Computed values

r2SCAN run on rhombohedral SrAg4SbBi (space group R3m), Hg atom occupying an Ag lattice site (next to 9 Ag, 1 Bi, 3 Sb and 1 Sr), 1 in every 16 substituted finished: density of electronic states g(E) within roughly 0.4 eV on either side of the Fermi level = 0.190 states/eV per atom
rev-vdW-DF2 run on WMoTe4 (space group Pmma), neutral W vacancy, 24-atom cell finished: average outward displacement of the defect's nearest neighbors = -0.075 Å, largest displacement of a host atom = 0.110 Å
r2SCAN+D3(BJ) run on monoclinic TiSiC2 (space group Cm), As atom occupying a C lattice site (site 3 of 10), 1 in every 20 substituted (remark: doubtful: it includes the strain energy of another functional's geometry) finished: ΔE_sub = 2.50 eV
SevenNet-0+D3(BJ) (machine-learned potential) run on monoclinic Sn7ZnO8 (space group Cm) finished: volume per atom = 16.8 A^3/atom
r2SCAN run on tetragonal Sr16H16Br15Cl (space group I4mm) finished: unit-cell parameter a = 11.93 Å, lattice parameter c = 14.62 Å
PBE+D3(BJ) run on ScSbSeTe2 (space group R3m), Cl substituting for Te (next to 3 Sc), 25% Cl finished: unit-cell parameter a = 3.949 Å, lattice parameter c = 30.50 Å, average bond length at the dopant site (3 nearest neighbors) = 2.708 Å, volume change per atom = -1.046 %
PET-OMat-S+D3(BJ) (machine-learned potential) run on Hf5S6Se4 (space group P3m1), Y substituting for Hf (site 4 of 5), 1 in 15 finished: ΔE_sub = 0.28 eV
PBE0@PBE run on BiSbSe2Te (space group C2/m), sheet, 1 layer finished: computed VBM–CBM gap = 1.98 eV [measured: bulk BiSbSe2Te (phase not stated): band gap 0.3 eV (single crystal, approximate, bulk gap of topological insulator)]